CrV2S6 [P2/c], at 600 K
functional: r2SCAN+rVV10
median speed of the phonons responsible for heat conduction along the easiest heat-flow direction: 2.5 km/s
median phonon lifetime (heat-carrying modes, κ_max direction): 5.3 ps